formula & symmetry & case & experiment & method & result \\
\hline
InNbO3 & P2_1/c, no. 14 & - & - & r²SCAN+rVV10 & volumetric mass density 5.98 g/cm³; ΔE vs. competing phases 25 meV per atom; cohesive energy E_c 5.96 eV/atom \\
TiNbV2O9Cl & P4/n & - & - & r²SCAN+U+rVV10 & volumetric mass density 3.58 g/cm³; ΔE vs. competing phases 6 meV per atom \\
Li4RhH4F & I4/m, no. 87 & - & - & r2SCAN & volumetric mass density 2.49 g/cm³; cohesive energy E_c 3.04 eV/atom \\
RbZr4Cl5 & P2/c, no. 13 & - & - & r²SCAN+rVV10 & volumetric mass density 4.18 g/cm³; ΔE vs. competing phases 24 meV per atom; cohesive energy E_c 4.83 eV/atom; total DOS at the Fermi energy 0.10 per eV per atom \\
InAl2Sb3 & C222, no. 21 & - & - & r²SCAN+rVV10 & volumetric mass density 4.79 g/cm³; ΔE vs. competing phases 7 meV per atom; cohesive energy E_c 3.31 eV/atom \\
Cd3Al2Si3P8 & Pc, no. 7 & - & - & r²SCAN+rVV10 & volumetric mass density 3.59 g/cm³; ΔE vs. competing phases 10 meV per atom; cohesive energy E_c 3.78 eV/atom \\
Pr5InAs4 & Cmcm & - & - & r²SCAN+rVV10 & volumetric mass density 6.48 g/cm³; ΔE vs. competing phases 12 meV per atom; total DOS at the Fermi energy 0.23 per eV per atom \\
Ge9Te2 & P-4m2, no. 115 & - & - & r²SCAN+rVV10 & volumetric mass density 5.38 g/cm³; ΔE vs. competing phases 38 meV per atom; cohesive energy E_c 3.76 eV/atom; total DOS at the Fermi energy 0.08 per eV per atom \\
Ta31CuC32 & Pm-3m & no spin & - & r2SCAN & volumetric mass density 14.17 g/cm³; cohesive energy E_c 8.34 eV/atom; total DOS at the Fermi energy 0.335 per eV per atom \\
Hf4ZnGa11 & P4mm, no. 99 & - & - & r2SCAN & volumetric mass density 9.65 g/cm³; ΔE vs. competing phases 13 meV per atom; cohesive energy E_c 4.04 eV/atom; total DOS at the Fermi energy 0.22 per eV per atom \\
calcium nitride (Ca3N2) & Ia-3, no. 206 & - & density = 2.63 g/cm³ (given as specific gravity) & r2SCAN & volumetric mass density 2.66 g/cm³; ΔE vs. competing phases -63 meV per atom; cohesive energy E_c 4.12 eV/atom \\
cubic boron antimonide & - & - & - & r²SCAN+rVV10 & volumetric mass density 6.14 g/cm³; ΔE vs. competing phases 299 meV per atom; cohesive energy E_c 4.25 eV/atom \\
Cu3Be8Si & P3m1 & - & - & r2SCAN & volumetric mass density 4.47 g/cm³; ΔE vs. competing phases 103 meV per atom; cohesive energy E_c 3.91 eV/atom; total DOS at the Fermi energy 0.17 per eV per atom \\
Rb2MgS2 & Ibam & - & - & r²SCAN+rVV10 & volumetric mass density 2.91 g/cm³; ΔE vs. competing phases -36 meV per atom; cohesive energy E_c 3.44 eV/atom \\
Li4WO5 & P-1, no. 2 & - & - & r2SCAN & volumetric mass density 5.47 g/cm³; ΔE vs. competing phases -48 meV per atom; cohesive energy E_c 5.24 eV/atom \\
Li7Ta11N16 & P2/c, no. 13 & - & - & r2SCAN & volumetric mass density 11.30 g/cm³; ΔE vs. competing phases 28 meV per atom; cohesive energy E_c 6.43 eV/atom; total DOS at the Fermi energy 0.15 per eV per atom \\
Sc3Zr2ZnSb3 & P63/mcm & - & - & r²SCAN+rVV10 & volumetric mass density 6.60 g/cm³; ΔE vs. competing phases 31 meV per atom; cohesive energy E_c 4.71 eV/atom; total DOS at the Fermi energy 0.74 per eV per atom \\
Fe3Sb2O10 & P4_2/mnm, no. 136 & - & - & r²SCAN+U & volumetric mass density 5.81 g/cm³; ΔE vs. competing phases 57 meV per atom; total DOS at the Fermi energy 0.18 per eV per atom \\
Ca7Mn8SbTe8O48 & P1 & - & - & r²SCAN+U & volumetric mass density 4.87 g/cm³; ΔE vs. competing phases 25 meV per atom \\
KLaBe2Si2 & P-3m1, no. 164 & - & - & r2SCAN & volumetric mass density 3.11 g/cm³; ΔE vs. competing phases 188 meV per atom; cohesive energy E_c 3.83 eV/atom; total DOS at the Fermi energy 0.23 per eV per atom \\
Ca27HgC27Se8 & P-6m2, no. 187 & - & - & B3LYP & volumetric mass density 3.01 g/cm³; ΔE vs. competing phases 104 meV per atom \\
CaCuN & P4_2/mmc, no. 131 & - & - & r2SCAN & volumetric mass density 4.30 g/cm³; ΔE vs. competing phases -62 meV per atom; cohesive energy E_c 4.25 eV/atom \\
Mg3Nb2O8 & Cmce, no. 64 & - & - & r2SCAN & volumetric mass density 4.12 g/cm³; cohesive energy E_c 6.09 eV/atom \\
NdCo4B & P6/mmm & - & - & r2SCAN & volumetric mass density 8.47 g/cm³; ΔE vs. competing phases 77 meV per atom; total DOS at the Fermi energy 0.52 per eV per atom \\